DFT results

Calculations on a C atom (bonded to 3 H and Al, and to Mo of the surface; one of 3 alike) of intact adsorbed AlMe3 on bare Mo(110) (coverage 0.89 per nm²) with RPBE ΔSCF on r2SCAN+rVV10 geometries (remark: its lab check passed, but had no case like this; at best metastable, as a reacted form is lower) yield a core-level C 1s binding energy (from the Fermi level, calibrated to one measured line) of 283.51 eV. With PBEsol ΔSCF on r2SCAN+rVV10 geometries, we obtain for a C atom (in C4H10AlO; bonded to 3 H and Al) of reacted AlMe2(OiPr) (split into C4H10AlO (on Si) and CH3 (on Si)) on bare (100)-oriented silicon surface with asymmetric dimers in a primitive (2×2) pattern (coverage 0.85 × 10¹⁴ cm⁻²) (remark: its lab check passed, but had no case like this; other products may be lower) a core-level C 1s binding energy (from the vacuum level of the adsorbate-free surface, calibrated to one measured line) of 289.00 eV. Calculations on a C atom (in a molecule with no bond to the surface; bonded to 2 H and 2 C) of intact adsorbed (3-aminopropyl)triethoxysilane on a-SiO2 functionalized with OH at 4.1 groups/nm² (coverage 0.69 × 10¹⁴ cm⁻²) with PBEsol ΔSCF on r2SCAN+rVV10 geometries (remark: its lab check passed, but had no case like this; one small patch, and a learned potential made the glass; the surface is metastable, as it has a lower form) yield a core-level C 1s binding energy (from the vacuum level of the adsorbate-free surface, calibrated to one measured line) of 290.65 eV. With r2SCAN ΔSCF on r2SCAN+rVV10 geometries, we obtain for a C atom (in C2F3O2; bonded to 3 F and C) of reacted CF3COOH (split into C2F3O2 (on Si) and H (on N)) on amorphous Si3N4 with 4.3 NH2 and 4.3 NH per nm² (coverage 0.86 per nm²) (remark: its lab check passed, but had no case like this; one small patch, and a learned potential made the glass; the surface is metastable, as it has a lower form; other products may be lower; less sure, as electrons probably drifted into a level that the hole pulls down) a core-level C 1s binding energy (from the vacuum level of the adsorbate-free surface, calibrated to one measured line) of 297.18 eV. With RPBE ΔSCF on r2SCAN+rVV10 geometries, we obtain for a C atom (in CH3Al; bonded to 3 H and Al) of reacted AlMe3 (split into CH3Al (on Ru) and 2 × CH3 (on Ru)) on clean Ru(0001) (coverage 0.99 × 10¹⁴ cm⁻²) (remark: its lab check passed, but had no case like this; other products may be lower) a core-level C 1s binding energy (from the Fermi level, calibrated to one measured line) of 283.59 eV. Calculations on a C atom (in C8H25N4Sn; bonded to 3 H and N; one of 8 alike) of reacted Sn(NMe2)4 (turned into C8H25N4Sn (with H from the slab, on Hf and O)) on a-HfO2 functionalized with OH at 6.7 groups/nm² (coverage 0.84 × 10¹⁴ cm⁻²) with PBEsol ΔSCF on r2SCAN+rVV10 geometries (remark: its lab check passed, but had no case like this; one small patch, and a learned potential made the glass; other products may be lower) yield a core-level C 1s binding energy (from the vacuum level of the adsorbate-free surface, calibrated to one measured line) of 290.32 eV.